[DFT-r2SCAN] Co2MnSn3 in #65: mean Bader charge (Mn) = 0.39 e, mean Bader charge (Co) = -0.35 e, mean Bader charge (Sn) = 0.10 e
[r2SCAN+rVV10] BiSi2Te3Y6 in #12: mean Bader charge (Y) = 1.72 e, mean Bader charge (Si) = -2.17 e, mean Bader charge (Bi) = -1.70 e, mean Bader charge (Te) = -1.42 e
[DFT-r2SCAN] Pd3Ag5Au2 in P-1: mean Bader charge (Pd) = -0.10 e, mean Bader charge (Ag) = 0.15 e, mean Bader charge (Au) = -0.23 e
[DFT-r2SCAN] Ba2ZnMoN4 in Pmmn: mean Bader charge (Ba) = 1.44 e, mean Bader charge (Zn) = 1.07 e, mean Bader charge (Mo) = 2.12 e, mean Bader charge (N) = -1.51 e
[DFT-r2SCAN] CrCuS4Zr in #10: mean Bader charge (Cu) = 0.68 e, mean Bader charge (Cr) = 1.37 e, mean Bader charge (Zr) = 2.15 e, mean Bader charge (S) = -1.05 e
[DFT-r2SCAN] CSc5Se4 in #87: mean Bader charge (Sc) = 1.63 e, mean Bader charge (C) = -2.33 e, mean Bader charge (Se) = -1.45 e
[DFT-r2SCAN] OPd2Y4 in #139: mean Bader charge (Y) = 1.58 e, mean Bader charge (Pd) = -2.39 e, mean Bader charge (O) = -1.55 e
[DFT-r2SCAN] BCaCo2P in #107: mean Bader charge (Ca) = 1.41 e, mean Bader charge (Co) = -0.04 e, mean Bader charge (B) = -0.52 e, mean Bader charge (P) = -0.80 e
[r2SCAN+rVV10] Al2As4Eu3 in #15: mean Bader charge (Eu) = 1.36 e, mean Bader charge (Al) = 2.00 e, mean Bader charge (As) = -2.02 e
[DFT-r2SCAN] Zr2Pd4ZnAl in P-3m1: mean Bader charge (Zr) = 1.77 e, mean Bader charge (Pd) = -1.35 e, mean Bader charge (Zn) = 0.24 e, mean Bader charge (Al) = 1.61 e
[r2SCAN+rVV10] Ba6SbAs2P in P21/c: mean Bader charge (Ba) = 1.27 e, mean Bader charge (Sb) = -1.87 e, mean Bader charge (As) = -1.91 e, mean Bader charge (P) = -1.94 e
[DFT-r2SCAN] MnRh3Ge2 in P63/mmc: mean Bader charge (Mn) = 0.96 e, mean Bader charge (Rh) = -0.56 e, mean Bader charge (Ge) = 0.36 e
[DFT-r2SCAN] Ca3Ir2Zn3 in #63: mean Bader charge (Ca) = 1.36 e, mean Bader charge (Ir) = -1.70 e, mean Bader charge (Zn) = -0.23 e
[DFT-r2SCAN] AlCaH6Na in #216: mean Bader charge (Na) = 0.87 e, mean Bader charge (Ca) = 1.52 e, mean Bader charge (Al) = 2.36 e, mean Bader charge (H) = -0.79 e
[DFT-r2SCAN] CaF6Zn2 in #12: mean Bader charge (Ca) = 1.72 e, mean Bader charge (Zn) = 1.52 e, mean Bader charge (F) = -0.79 e
[DFT-r2SCAN] Rb3NaIr2O8 in C2/m: mean Bader charge (Rb) = 0.88 e, mean Bader charge (Na) = 0.90 e, mean Bader charge (Ir) = 1.97 e, mean Bader charge (O) = -0.93 e
[DFT-r2SCAN] GdNaO2 in #141: mean Bader charge (Na) = 0.85 e, mean Bader charge (Gd) = 2.08 e, mean Bader charge (O) = -1.46 e
[r2SCAN+rVV10] C10H18CaCl2N2O4 in #14: mean Bader charge (Ca) = 1.66 e, mean Bader charge (C) = 0.46 e, mean Bader charge (O) = -1.31 e, mean Bader charge (N) = -1.07 e, mean Bader charge (H) = 0.15 e, mean Bader charge (Cl) = -0.79 e
[DFT-r2SCAN] Al3Ca2F3O12Sr7 in #1: mean Bader charge (Sr) = 1.60 e, mean Bader charge (Ca) = 1.59 e, mean Bader charge (Al) = 2.53 e, mean Bader charge (O) = -1.62 e, mean Bader charge (F) = -0.87 e
[DFT-r2SCAN] CuGeY in #194: mean Bader charge (Y) = 1.74 e, mean Bader charge (Cu) = -0.50 e, mean Bader charge (Ge) = -1.24 e
[DFT-r2SCAN] V2FeCo in P4/mmm: mean Bader charge (V) = 0.87 e, mean Bader charge (Fe) = -0.82 e, mean Bader charge (Co) = -0.91 e
[DFT-r2SCAN] Ca2CoRh2 in #71: mean Bader charge (Ca) = 1.32 e, mean Bader charge (Co) = -0.15 e, mean Bader charge (Rh) = -1.25 e
[DFT-r2SCAN] MnPd6In5 in Cmmm: mean Bader charge (Mn) = 0.87 e, mean Bader charge (Pd) = -0.65 e, mean Bader charge (In) = 0.61 e
[r2SCAN+rVV10] GeKRbSe3 in #2: mean Bader charge (Rb) = 0.82 e, mean Bader charge (K) = 0.82 e, mean Bader charge (Ge) = 1.04 e, mean Bader charge (Se) = -0.89 e